Computed values

crystal, space group, case, method, remark, top optical phonon [cm⁻¹]
V2Pt3Zn, P4/mmm, +1.5% uniaxial strain along [001], GGA-PBEsol, without LO-TO splitting, 306
Li2CsCl2I, P2_1/m, -, GGA-PBEsol, without LO-TO splitting, 479
Sn2Ag, I4/mcm, -, PET-OMAD-S (machine-learned potential), without LO-TO splitting, 164
CuNiSc, Cmcm, -, GGA-PBEsol, without LO-TO splitting, 264
AlCuPtTi, F-43m, -, AM05, without LO-TO splitting, 291
KGeAs, R3m, -, GGA-PBEsol, without LO-TO splitting, 261
ZnCuMgSr, R3m, -, MACE-MPA-0 (machine-learned potential), without LO-TO splitting, 259
Zn2Cd2Se3Te, R3m, -, r²SCAN, without LO-TO splitting, 224
GaLi3, Fm-3m, under an applied pressure of 3 GPa, BEEF-vdW, doubtful: the result may have an error that comes from the set-up or the analysis; without LO-TO splitting, 485
Sn3AgBa, I4mm, lattice parameters set to BaCuSn3 values, PET-OMat-S (machine-learned potential), without LO-TO splitting, 183
GeSe2O6, P2_1/c, +1% biaxial strain parallel to (100), r²SCAN, without LO-TO splitting, 858
Sc2CF2, P-3m1, -, PET-MAD-S 1.6 (machine-learned potential), without LO-TO splitting, 676
AlIr2Ti, Fm-3m, lattice parameters set to TiCo2Al values, PET-OMat-S (machine-learned potential), without LO-TO splitting, 405
InSb3SeTe5, R3m, -, r²SCAN+D3(BJ), without LO-TO splitting, 179
PdLaP, P6_3/mmc, -, HSE, without LO-TO splitting, 276
ZnAg2Sr, R3m, -, MACE-MPA-0 (machine-learned potential), without LO-TO splitting, 145
HgCd3Te4, R3m, under an applied pressure of 1 GPa, HSE, without LO-TO splitting, 160
MgCdInBi, Pmmm, "-2.4% uniaxial strain along [001], other dimensions held", GGA-PBEsol, without LO-TO splitting, 182
GaCd2CuSe4, I-4, lattice parameters set to CuCd2GaS4 values, r²SCAN, without LO-TO splitting, 302
Zn3Hg2S5, R3m, -, PET-OMat-S (machine-learned potential), without LO-TO splitting, 320
ZnIr2V, P4/mmm, under an applied pressure of 4 GPa, PET-MAD-S 1.6 (machine-learned potential), without LO-TO splitting, 309
Co4Mn3Ge, I4/mmm, -, r²SCAN, without LO-TO splitting, 308
AlCu, P6/mmm, +2.4% uniaxial strain along [1-100], HSEsol, "doubtful: differences from other cells or methods may come from unequal k-meshes, smearings or other settings; without LO-TO splitting", 354
Au2HfSr, P4/mmm, -, GGA-PBEsol, without LO-TO splitting, 138